Simulation summary

(101)-oriented α-cristobalite SiO2 with 4.9 single surface silanol groups per square nanometer, etch step (*CH2)2(*O)SiF + HCl(g) → (*CH2)2SiClF + *OH (HCl breaking the Si-O back bond; CH2 in place of two of the site's O neighbours), 1.63 nm² supercell; r²SCAN+rVV10; d(Si–Cl) of the new bond in the product: 2.09 Å; d(O–H) of the new bond in the product: 0.97 Å
Si(100)-(2×1) surface with every surface dimer terminated by one Cl per atom, etch step (*Si)2SiCl2 + Cl(g) → (*Si)SiCl3 + *Si• (Cl• breaking the Si-Si back bond; once the site has reacted with 1 Cl2), surface unit cell of 1.18 nm²; r²SCAN+rVV10 (remark: includes the strain of a crowded layer; the path was followed in a higher electronic state); bond length of the newly formed Si–Cl bond in the product state: 2.05 Å
Si0.5Ge0.5(100)-(2×1), with one Cl on each dimer atom, etch step (*Si)GeCl3 + Cl2(g) → *SiCl + GeCl4(g) (Cl2 breaking the last Ge-Si back bond; once the site has reacted with 2 Cl2), at a site where one Ge atom starts bonded to Cl at 2.17, Cl at 2.17, Cl at 2.17, Si at 2.52 Å, 1.22 nm² cell; r²SCAN+rVV10 (remark: includes the strain of a crowded layer; one random arrangement of the alloy); bond length of the newly formed Si–Cl bond in the product state: 2.10 Å
amorphous Si3N4 with 4.3 NH2 and 4.3 NH per nm², etch step (*N)3Si(NH2) + HCl(g) → (*N)2SiCl(NH2) + *NH (HCl breaking the Si-N back bond), Si site with initial Si–N bond lengths of 1.73, 1.73, 1.79 and 1.79 Å, cell area 1.16 nm²; r²SCAN+rVV10 (remark: its edge-sharing tetrahedra may be unusually reactive; one patch of a glass that a learned potential made; one site of one small amorphous model; the surface is metastable, as it has a lower form); bond length of the newly formed Si–Cl bond in the product state: 2.15 Å; bond length of the newly formed N–H bond in the product state: 1.02 Å